DFT results

Q: What does OFR2 give for a neutral Rh-on-Co antisite in Rh2CoAl3 [P4/mmm] (24-atom cell, from the pure elements) (remark: doubtful: it includes the strain energy of another functional's geometry)?
A: The defect formation energy is -0.88 eV.

Task: estimate the LDA result for the neutral V_N defect (site 8 of 8) in ZnN6 (zinc nitride) [#5] (42-atom cell, Zn-rich) (remark: doubtful: it includes the strain energy of another functional's geometry).
Answer: defect formation energy 0.69 eV

Task: estimate the vdW-DF-cx result for the neutral Ga_Sc defect (14-fold site) in Sc-Co-Zn-Ga compound Sc4CoZnGa2 [#166] (32-atom cell, from the pure elements) (remark: doubtful: it includes the strain energy of another functional's geometry).
Answer: defect formation energy 1.02 eV

Task: estimate the LDA result for the neutral V_P defect in GaBNP [#26] (32-atom cell, from the pure elements) (remark: doubtful: it includes the strain energy of another functional's geometry).
Answer: defect formation energy 3.23 eV

Q: What does r2SCAN+rVV10 give for a neutral O vacancy (site 2 of 6) in In2CrMnO6 [P1] (30-atom cell, from the pure elements)?
A: The defect formation energy is 4.54 eV.

Q: What does r2SCAN+SOC give for a neutral Pd vacancy (site 1 of 3) in Sc6Pd5In [C2/m] (24-atom cell, from the pure elements) (remark: doubtful: it includes the strain energy of another functional's geometry)?
A: The defect formation energy is 2.24 eV.

Task: estimate the PET-OMAD-S (machine-learned potential) result for a neutral Sc-on-Sb antisite in Sc10Sb3As3 [P-62m] (32-atom cell, from the pure elements).
Answer: defect formation energy 3.36 eV

Task: estimate the r2SCAN+rVV10 result for a neutral vanadium-on-Mn antisite in Ti-V-Mn compound TiV2Mn [#71] (36-atom cell, from the pure elements).
Answer: defect formation energy 0.73 eV

Task: estimate the r2SCAN+rVV10 result for a neutral S vacancy (site 1 of 2) in Ge8S3Se5 [P1] (32-atom cell, from the pure elements).
Answer: defect formation energy 2.64 eV

Q: What does r2SCAN give for the neutral V_P defect in BaZn2GaP (barium zinc gallium phosphide) [#107] (25-atom cell, from the pure elements)?
A: The defect formation energy is 2.17 eV.

Task: estimate the r2SCAN+D3(BJ) result for the neutral Xe_i defect in SrCuBiSe3 (strontium copper bismuth selenide) [#2] (36-atom cell, from the pure elements).
Answer: defect formation energy 2.10 eV

Task: estimate the SevenNet-l3i5 (machine-learned potential) result for a neutral Ca vacancy in UCaO4 [R-3m] (24-atom cell, from the pure elements).
Answer: defect formation energy 9.18 eV